Calculated properties

Crystal; System; Functional; Eckart κ(T) for the highest transition state at T = 100 °C; Eckart κ(T) for the highest transition state at T = 200 °C; Eckart κ(T) for the highest transition state at T = 300 °C; Eckart κ(T) for the highest transition state at T = 400 °C
gas-phase formation of VO(CH3O)Cl2 and HCl from VOCl3 and CH3OH by protonolysis; -; ωB97M-V//ωB97X-D3(BJ); 1.5; 1.3; 1.2; 1.1
gas-phase ligand exchange Ti(CH3)2CpCl + Al(CH3)3 → Ti(CH3)3Cp + Al(CH3)2Cl; -; ωB97M-V//ωB97X-D3(BJ); 1; 1; 1; 1
gas-phase formation of SiBr3OCH(CH3)2 and HBr from SiBr4 and CH3CH(CH3)OH by protonolysis; -; ωB97M-V//ωB97X-D3(BJ); 1; 1; 1; 1
gas-phase abstraction Rh(acac)(cod) + CH3 → Rh(CH3C(O)CHC(CH2)O)(cod) + CH4; acac: acetylacetonate, cod: 1,5-cyclooctadiene; ωB97M-V//ωB97X-D3(BJ); 7.6; 3.3; 2.2; 1.8